* AgCuHgSiSe4 [I-4]: r2SCAN+rVV10 modulus of elasticity in shear 18 GPa, modulus of elasticity in tension 49 GPa
* Pd₇Au₅ [P4/mmm], no spin: r2SCAN formation energy -0.1 eV atom⁻¹